Compound  Symmetry  Case  Theory  Remark  Result
PtAu2Sn8  C2/m  197Au Mössbauer spectrum  DFT-r2SCAN  -  quadrupole splitting (QS) at the Au site 1.39 mm/s; V_zz at the Au nucleus 12.7 ×10²¹ V/m²; asymmetry parameter of the electric field gradient at Au 0.45
bytízite (Cu₃SbSe₃)  -  Seᵢ center  r2SCAN with HSE06 band edges  -  number of unpaired electrons (q = 0) 0.00; number of unpaired electrons (q = -1) 1; number of unpaired electrons (q = -2) 0.00
Ag₂IrBr₄F₂  C2/m  -  r2SCAN+rVV10  -  DOS at E_F with SOC 0.13 per eV per atom
Ga₂CrVO₆  R3  -  r2SCAN + SOC  -  magnetic anisotropy energy density -0.21 MJ/m³; E_MAE -0.063 meV per magnetic atom
a-O₆₀In₄₀  -  Cᵢ center, mean over sites  DFT-r2SCAN  the same calculation in HSE06 failed its lab check; a learned potential made the glass; only 1 of 5 sites gave a value  (-1/-2) thermodynamic transition level above the valence band edge 2.21 eV
IrGa₂  Cmcm  p-type conduction  HSE06 + SOC  -  thermopower S with 1e+21 carriers/cm³ at 300 K 0 μV/K
Fe2Ni2Pd2Pt  C2/m  -  r2SCAN + SOC  -  orbital contribution to the Pd magnetic moment with spins oriented along [1 0 −0.80] 0.025 μ_B; orbital contribution to the Pt magnetic moment with spins oriented along [1 0 −0.80] 0.100 μ_B
Ti₂NiIr₂AuAl₂  P4̄m2  -  DFT-r2SCAN  -  V_zz at the Au nucleus 9.45 ×10²¹ V/m²; asymmetry parameter of the electric field gradient at Au 0.00; absolute value of eQV_zz/h at the gold nucleus 125 MHz; maximum gold nuclear quadrupole resonance (NQR) frequency 62.5 MHz
FrZn₂F₆  P3̄1m  -  DFT-HSE06  -  size of the largest magnetic moment inside any fluorine atomic sphere 0.20 μ_B; size of the largest magnetic moment inside any zinc atomic sphere 0.14 μ_B
Cs4AuSb  C2/c  197Au Mössbauer spectrum  DFT-r2SCAN  -  quadrupole splitting (QS) at the Au site -1.65 mm/s; V_zz at the Au nucleus -15.5 ×10²¹ V/m²; asymmetry parameter of the electric field gradient at Au 0.06
hexagonal Si₃N₄ (101̄0)/Bi₂GeTe₄ (0001) interface  -  -  r2SCAN+rVV10 with HSE06 band edges  this method missed its lab check  conduction band lineup (Si₃N₄ measured from Bi₂GeTe₄) 4.09 eV
Nb₃SI₃Br₄  P3m1  -  r2SCAN+rVV10  -  ΔE_hull 13 meV per atom
YIG (Y₃Fe₅O₁₂)  -  -  DFT-r2SCAN  -  magnon bandwidth 125 meV
BaSr₂Bi₂  P3̄m1  -  r2SCAN+rVV10 and r2SCAN  -  hole polaron effective mass 0.90 m0
Ca₄LuO(BO₃)₃  Cm  p-type conduction  HSE06 + SOC  -  thermopower S with 1e+18 carriers/cm³ at 600 K 768 μV/K; thermopower S with 1e+19 carriers/cm³ at 600 K 570 μV/K; thermopower S with 1e+20 carriers/cm³ at 600 K 371 μV/K; thermopower S with 1e+21 carriers/cm³ at 600 K 173 μV/K
Y₂Rh₃IrP₄  P4̄m2  iridium-193 Mössbauer spectra  DFT-r2SCAN  -  quadrupole splitting (QS) at the Ir site -2.85 mm/s; V_zz at the Ir nucleus -18.5 ×10²¹ V/m²; asymmetry parameter of the electric field gradient at Ir 0.00